First-principles data

Crystal	Space group	Functional	Remark	Result
cesium nickel chloride CsNiCl<sub>3</sub>	P6<sub>3</sub>/mmc	r²SCAN+U+rVV10	-	bulk over shear modulus 1.83; longitudinal sound speed 3.20 km/s; transverse sound speed 1.80 km/s; mean sound speed 2.00 km/s; Debye temperature 201 K; minimum lattice thermal conductivity 0.43 W/(m K)
CdCu<sub>2</sub>SiSe<sub>2</sub>S<sub>2</sub>	Fmm2	DFT (r2SCAN)	-	hole mass (along b) 0.93 m_e; hole mass (along a) 0.93 m_e; hole mass (along c) 1.1 m_e
Cu2CoO4	Fd-3m	r²SCAN+U	-	shear modulus 66.0 GPa; Young's modulus 177 GPa; Poisson ratio 0.34; density 5.91 g/cm³; hydrostatic bulk modulus 185 GPa; universal anisotropy index 0.53
C10H18CdN4O8	C2/m	r²SCAN+rVV10	-	mean electron effective mass 4.80 m_e
Ba6Ge2NF	P21/c	r²SCAN+rVV10	-	bulk over shear modulus 1.86; longitudinal sound speed 3.38 km/s; transverse sound speed 1.89 km/s; mean sound speed 2.11 km/s; Debye temperature 198 K; minimum lattice thermal conductivity 0.40 W/(m K)
Sr4ZnTi3O12	Im-3m	DFT (r2SCAN)	-	magnetisation 0.096 T; spin polarisation at Fermi level -82 %
GdDyBr6	C2	hybrid DFT (HSE06)	4f levels left out	calculated band gap 4.7 eV
Ca4Cu4Si3	Cmcm	DFT (r2SCAN)	-	elastic constant (C11) 143 GPa; elastic constant (C12) 34.9 GPa; elastic constant (C13) 40.7 GPa; elastic constant (C22) 94.5 GPa; elastic constant (C23) 47.2 GPa; elastic constant (C33) 126 GPa
DyRh4B4	P42/nmc	DFT (r2SCAN)	-	resistivity times mean free path along worst axis 17.1 ×10⁻¹⁶ Ω m²
BaLaNi2Sb2	P-3m1	r²SCAN+rVV10	-	volume 26 Å³/atom
CuS<sub>2</sub>O<sub>6</sub>F<sub>2</sub>	P-1	r²SCAN+U+rVV10	-	Curie Weiss temperature -1.0 K
SrSiF	R-3m	DFT (r2SCAN)	-	volume 20 Å³/atom
CaAg2P4O12	P4/nbm	DFT (r2SCAN)	-	shear modulus 30.8 GPa; Young's modulus 82.2 GPa; Poisson ratio 0.33; density 3.93 g/cm³; hydrostatic bulk modulus 82.9 GPa; universal anisotropy index 0.64
lutetium manganese gallium silicide Lu<sub>3</sub>Mn<sub>3</sub>Ga<sub>2</sub>Si	P-62m	DFT (r2SCAN)	-	colour CIELAB (L*) 77; colour CIELAB (a*) 0.00; colour CIELAB (b*) 7; colour CIELAB (C*) 7
C<sub>7</sub>H<sub>8</sub>N<sub>2</sub>O<sub>3</sub>S	P-1	r²SCAN+rVV10 shifted to the HSE06 gap	-	refractive index at long wavelengths 1.78; electronic permittivity 3.15; refractive index at 589 nm 1.82; birefringence at long wavelengths 0.346; birefringence at 589 nm 0.388; Abbe number 25
SrMg<sub>4</sub>Ga intermetallic	Cmcm	DFT (r2SCAN)	-	colour CIELAB (L*) 86; colour CIELAB (a*) -2; colour CIELAB (b*) -2; colour CIELAB (C*) 3